Relaxed structures from a DFT study of the reaction HCN* → CH* + N* on Si-terminated NbSi2(10-12) precovered with 3.9 Cl per nm²

They can include metastable forms and reference structures, such as a clean host or a free molecule. Learned potentials proposed many of the starting structures, and made any amorphous part.

A slab (Cl6Nb27Si60), relaxed in rev-vdW-DF2 with the first 45 atoms held:
93
Lattice="14.3393 0 0 -4.658 10.7008 0 0 0 22.5" pbc="T T F"
Si 10.837 1.617 6
Si 6.56 2.243 6.037
Si -0.275 5.184 6
Si 9.787 5.81 6.037
Si 2.952 8.751 6
Si -1.325 9.377 6.037
Si 13.782 0.504 6.487
Si 2.67 4.071 6.487
Si 5.897 7.638 6.487
Nb 8.364 0.541 6.881
Si 4.105 1.081 6.863
Nb 11.592 4.108 6.881
Si 7.332 4.648 6.863
Nb 0.479 7.674 6.881
Si 10.559 8.215 6.863
Nb 0.284 2.986 7.313
Nb 3.511 6.553 7.313
Nb 6.738 10.12 7.313
Nb 1.702 0.082 7.744
Nb 4.929 3.648 7.744
Nb 8.156 7.215 7.744
Si 9.119 3.031 7.763
Si -1.993 6.598 7.763
Si 1.234 10.165 7.763
Si 12.238 1.901 8.138
Si 1.126 5.468 8.138
Si 4.353 9.035 8.138
Si 6.803 2.023 8.588
Si 2.526 2.649 8.626
Si 10.03 5.59 8.588
Si 5.753 6.216 8.626
Si -1.082 9.157 8.588
Si 8.981 9.783 8.626
Si 9.748 0.911 9.076
Si -1.364 4.478 9.076
Si 1.863 8.045 9.076
Nb 4.331 0.947 9.47
Si 0.071 1.487 9.451
Nb 7.558 4.514 9.47
Si 3.298 5.054 9.451
Nb 10.785 8.081 9.47
Si 6.525 8.621 9.451
Nb 10.589 3.393 9.901
Nb -0.523 6.96 9.901
Nb 2.704 10.526 9.901
Nb 12.005 0.494 10.303
Si 5.096 3.437 10.323
Nb 0.898 4.072 10.296
Si 8.323 7.008 10.309
Nb 4.123 7.628 10.292
Si -2.802 10.555 10.313
Si 8.225 2.292 10.71
Si 11.457 5.861 10.711
Si 0.33 9.436 10.699
Si 1.721 6.636 11.145
Si 4.949 10.192 11.149
Si 2.692 2.421 11.237
Si 12.841 3.061 11.151
Si 9.189 9.58 11.228
Si 5.922 5.994 11.255
Si 5.712 1.326 11.74
Si 8.955 4.895 11.733
Si -2.163 8.493 11.72
Nb 0.305 1.373 12.02
Nb 3.5 4.968 11.996
Nb 6.756 8.529 12.015
Si 10.499 1.856 12.173
Si -0.664 5.428 12.203
Si 2.578 8.988 12.172
Nb 3.33 0.222 12.413
Nb 6.582 3.787 12.429
Nb 9.813 7.366 12.388
Nb 0.097 7.945 12.823
Nb 7.966 0.827 12.867
Si 1.142 3.857 12.91
Nb 11.205 4.406 12.871
Si 4.322 7.368 12.933
Si 12.291 0.229 12.95
Si 4.205 2.78 13.122
Si 7.472 6.338 13.124
Si -3.758 9.784 13.228
Si 12.934 2.628 13.545
Si 8.9 3.117 13.477
Si -2.261 6.763 13.521
Si 5.004 9.735 13.545
Si 0.986 10.24 13.482
Si 1.882 6.224 13.727
Cl 3.337 1.578 14.745
Cl 6.59 5.128 14.751
Cl 6.669 0.497 15.151
Cl 9.917 4.061 15.161
Cl -1.111 7.615 15.166
Cl 2.241 5.851 15.783
